Calculated properties

compound; symmetry; theory; density of electronic states g(E) within roughly 0.2 eV on either side of the Fermi level [states/eV per atom]
PtNiSi2; Pmn2_1, #31; r2SCAN+rVV10; 0.271